Calculated properties

adsorbed SiH on the Ru/Si-terminated (110) surface of CsCl-type RuSi, slab cell with a surface area of 0.97 nm² by rev-vdW-DF2 (remark: at best metastable in rev-vdW-DF2) => work function of the adsorbate-covered surface at 9.3 per nm² 4.50 eV, layer-averaged Bader charge of the adsorbates at a surface density of 9.3 nm⁻² 0.19 e
amorphous InGaZnO_x (In/Ga/Zn molar ratio 2/1/2), O atom (bonded to 2 Ga and 1 Zn; 3.81 Å from the defect) at interstitial H (charge -1; as H on metal; nearest metals Zn at 1.7 Å, Zn at 1.7 Å, In at 2.7 Å, In at 3.2 Å and Zn at 3.4 Å) by HSE06 on r2SCAN geometries (remark: such values missed their lab check; a learned potential made the glass; usually not the lowest form at this charge) => ¹⁷O quadrupolar coupling constant C_Q -5.17 MHz
Mo(CH$_2$CHCH$_2$)$_4$* + O* → Mo(CH$_2$CHCH$_2$)$_3$(CH$_2$CHCH)* + OH* step on the (110) surface of Mo by harmonic transition-state theory on RPBE//rev-vdW-DF2 => log10(k$_f$/s⁻¹) at 200 °C, per site at unit coverages -3.8, log10(k$_f$/s⁻¹) at 300 °C, per site at unit coverages -1.1, log10(k$_f$/s⁻¹) at 400 °C, per site at unit coverages 0.9, log10 of the site-normalized backward rate constant in s⁻¹ at unit coverages, 300 °C -18.5
amorphous InGaZnO$_4$ generated with a cooling rate of 270 K/ps, O atom (bonded to 1 In and 2 Ga; 3.41 Å from the defect) at interstitial H (charge +1; as a hydroxyl; nearest metals Ga at 2.4 Å, Zn at 2.6 Å, Ga at 2.6 Å, In at 2.7 Å and In at 2.7 Å) by LAK on r2SCAN geometries (remark: such values missed their lab check; a learned potential made the glass) => ¹⁷O quadrupolar coupling constant C_Q 5.51 MHz
bare RuAl(110) surface, C atom (in C4H9S; bonded to 3 H and C) of reacted BuSH (split into C4H9S (on Ru) and H (on Ru)), θ = 1.00 nm⁻² by RPBE ΔSCF on r2SCAN+rVV10 geometries (remark: not checked against measurements; other products may be lower) => core-level C 1s binding-energy shift (relative to C bonded to 3 H and C in gaseous BuSH, after adding the adsorbate-free surface's work function) -1.35 eV
pristine Ru(0001) against a methylated amorphous SiO$_2$ model of SiOCH bearing 2.8 Si-CH$_3$ and 1.4 OH groups per nm², initial uptake of bis(ethylcyclopentadienyl)ruthenium after the inhibitor acetylacetone (enol) (100 Pa; a layer with a one-molecule gap in each cell wherever it stays), precursor supplied at 10 Pa by transition-state theory on optB88-vdW//r2SCAN+rVV10 (no better than guessing on published processes) (remark: r2SCAN+rVV10 missed its lab check on sticking probabilities; first steps on ideal surfaces, not a film's selectivity; one patch of a glass that a learned potential made; the slab may have a lower form; this approach missed its lab check on selectivity; uptake on Ru(0001) may be too high; uptake on SiOCH may be too high) => log10(R_Ru(0001)/R_SiOCH) for uptake at 250 °C 14.1, log10(R_Ru(0001)/R_SiOCH) for uptake at 350 °C 11.0
clean Ru(0001), N atom (in C5H16NSi2; bonded to H and 2 Si, and to Ru of the surface) of reacted SiMe3(NHSiMe3) (split into C5H16NSi2 (on Ru) and CH3 (on Ru)), θ = 0.99 nm⁻² by r2SCAN+rVV10 (remark: other products may be lower) => d(N–H) 1.02 Å, shortest N-Si bond distance 1.78 Å, d$_{max}$(N–Si) 1.81 Å, distance from adsorbate N to the bonded surface Ru atom 2.24 Å, height h above the top non-H atom of the adsorbate-free slab 2.3 Å
aqueous equilibrium [Al(H2O)6]³⁺ + C2H4O7P2⁴⁻ ⇌ [Al(C2H5O7P2)(OH)(H2O)3]⁻ + 2 H2O, ligand, in any protonation state: 1-hydroxyethane-1,1-diphosphonate by ωB97M-V/SMD//B3LYP-D4 with no outer waters (remark: this method missed its lab check; the method's mean absolute error on like measurements is 8.1 log units) => log₁₀ K$_{bind}$ (25 °C) 49.0, Δ$_r$G⦵(25 °C) -280.0 kJ mol⁻¹